MgPSe3 (R-3), sheet, 1 layer
functional: HSE06+D3
cleavage energy Ecl: 0.20 J m⁻²

gray As, two-dimensional crystal, number of layers: 2
functional: rVV10
remark: doubtful
cleavage energy Ecl: 0.58 J m⁻²

ZrSnSe4 (P2/c), sheet, 2 layers
functional: r²SCAN+D3(BJ)
cleavage energy Ecl: 0.31 J m⁻²

YClBr2 (C2/m), two-dimensional crystal, number of layers: 5
functional: rVV10
cleavage energy Ecl: 0.21 J m⁻²

ordered In0.5Ga0.5S0.5Te0.5 (R3m), two-dimensional crystal, number of layers: 3
functional: rVV10
cleavage energy Ecl: 0.38 J m⁻²

tetragonal antiperovskite Li2HOCl, two-dimensional crystal, number of layers: 5
functional: SevenNet-l3i5+D3(BJ) (machine-learned potential)
cleavage energy Ecl: 1.36 J m⁻²

AsO2 (Pnma), two-dimensional crystal, layer count 1
functional: HSE06+D3
cleavage energy Ecl: 0.80 J m⁻²

LiScI4 (C2/m), two-dimensional crystal, number of layers: 4
functional: r²SCAN+D3(BJ)
cleavage energy Ecl: 0.21 J m⁻²

ScSbSe3 (P21/m), two-dimensional crystal, number of layers: 2
functional: HSE06+D3
cleavage energy Ecl: 0.21 J m⁻²

TiS2 (P63mc), sheet, 3 layers
functional: r²SCAN+D3(BJ)
cleavage energy Ecl: 0.42 J m⁻²

Sr2SeBr2 (R-3m), two-dimensional crystal, number of layers: 2
functional: r²SCAN+D3(BJ)
cleavage energy Ecl: 0.18 J m⁻²

TeAsI (P21/m), sheet, 2 layers
functional: MACE-MPA-0+D3(BJ) (machine-learned potential)
cleavage energy Ecl: 0.36 J m⁻²